{"formula": "Au6Pd2Sn3Sb", "sg": "Pmm2", "xc": "PBEsol+DMFT", "largest screened d-shell local moment in the paramagnetic phase [μ_B]": 0.023, "largest equal-time local magnetic moment of any d shell [μ_B]": 0.621, "quasiparticle mass renormalization": 1.008}
{"formula": "GaAlSTeSe", "sg": "P1", "case": "P1 order with 43% unlike pairs", "xc": "DFT-HSE06", "volume per atom [Å^3/atom]": 26.9}
{"formula": "ordered MnP0.25As0.75", "sg": "Pm, no. 6", "case": "uniaxial [001] strain of +1.2%", "xc": "DFT-PBEsol", "volume per atom [Å^3/atom]": 13.1}
{"formula": "C14H10B2Cl4O4", "sg": "P-1, no. 2", "xc": "rVV10", "lowest ω_opt(Γ) (< 0 if imaginary) [cm⁻¹]": 56.77}
{"formula": "BeHg4S5", "sg": "P3m1, no. 156", "xc": "PET-OMAD-S (machine-learned potential)", "remark": "without LO-TO splitting", "highest Γ-point phonon frequency [cm⁻¹]": 594}
{"formula": "TiSn4S10", "sg": "P-3m1, no. 164", "xc": "DFT-HSE06", "remark": "doubtful: it includes the strain energy of another functional's geometry", "E_f [eV per atom]": -0.58}
{"formula": "Zr3ZnN2", "sg": "P63/mmc, no. 194", "xc": "PET-MAD-S 1.6 (machine-learned potential)", "G_H [GPa]": 89.63, "aggregate Young's modulus Y (VRH) [GPa]": 224.9, "elastic constant C11 [GPa]": 291.9, "elastic constant C12 [GPa]": 89.83, "elastic constant C13 [GPa]": 93.35, "elastic constant C33 [GPa]": 243.5}
{"formula": "Al4NSb3", "sg": "Cm, no. 8", "xc": "DFT-r2SCAN", "density of states within about 0.2 eV of the Fermi energy [states/eV per atom]": 0.103}
{"formula": "Nb5MoSn2", "sg": "P-4m2", "case": "-3% biaxial strain in the (001) plane", "xc": "DFT-r2SCAN", "out-of-plane strain ε_⊥ for the (001) orientation [%]": 2.153}
{"formula": "MgZn7O8", "sg": "Cm", "case": "+1.6% biaxial strain in the (100) plane", "xc": "DFT-r2SCAN", "volume per atom [Å^3/atom]": 12.0}
{"formula": "PX-phase lead titanate", "case": "uniaxial [001] strain of -2.4%", "xc": "DFT-r2SCAN", "mean ε_trans [%]": 1.159}
{"formula": "SnV2S5Te", "sg": "P3m1, no. 156", "xc": "rev-vdW-DF2", "density of states within about 0.2 eV of the Fermi energy [states/eV per atom]": 0.488, "spin polarization near the Fermi level [%]": -53.42, "largest local magnetic moment (spin contribution) [μ_B]": 0.704}